Q: What does r2SCAN shifted to the HSE06 gap give for KLiHg2F8 [P-1]?
A: The refractive index extrapolated to infinite wavelength is 1.80, the optical dielectric constant is 3.23, the refractive index at a wavelength of 589 nm is 2.15, the long-wavelength Δn is 0.508, the optical anisotropy Δn (589 nm) is 1.100 and the absorption threshold for vertical transitions at α = 1 μm⁻¹ is 2.31 eV.

Task: estimate the r2SCAN+rVV10 shifted to the HSE06 gap result for tetragonal AcPbO2Cl [I4mm].
Answer: refractive index extrapolated to infinite wavelength 2.08, optical dielectric constant 4.34, refractive index at a wavelength of 589 nm 2.14, long-wavelength Δn 0.033, optical anisotropy Δn (589 nm) 0.029 and reciprocal dispersive power 25

Task: estimate the r2SCAN+rVV10 shifted to the HSE06 gap result for rhombohedral U3NaRb3S8 [R-3m].
Answer: refractive index extrapolated to infinite wavelength 2.23, optical dielectric constant 4.97, refractive index at a wavelength of 589 nm 2.52, long-wavelength Δn 0.375, optical anisotropy Δn (589 nm) 0.705 and absorption threshold for vertical transitions at α = 1 μm⁻¹ 2.52 eV

Q: What does r2SCAN+rVV10 shifted to the HSE06 gap give for RbCuRhCl6 [C2]?
A: The refractive index extrapolated to infinite wavelength is 1.88, the optical dielectric constant is 3.55, the refractive index at a wavelength of 589 nm is 1.98, the long-wavelength Δn is 0.133, the optical anisotropy Δn (589 nm) is 0.195 and the absorption threshold for vertical transitions at α = 1 μm⁻¹ is 2.48 eV.